Computed values

bare ruthenium(0001) versus amorphous HfO2, OH coverage 6.7 nm⁻², initial uptake of tetrakis(tert-butoxo)hafnium after the inhibitor butanal (100 Pa; a full layer wherever it stays), precursor partial pressure 10 Pa / transition-state theory on optB88-vdW//r²SCAN+rVV10 (no better than guessing on published processes) (remark: r2SCAN+rVV10 missed its lab check on sticking probabilities; first steps on ideal surfaces, not a film's selectivity; one patch of a glass that a learned potential made; this approach missed its lab check on selectivity; uptake on HfO2 is rough; uptake on Ru(0001) may be too high) / log10(R_Ru(0001)/R_HfO2) for uptake at 150 °C -13.1 / log10(R_Ru(0001)/R_HfO2) for uptake at 250 °C -12.5 / log10(R_Ru(0001)/R_HfO2) for uptake at 350 °C -12.0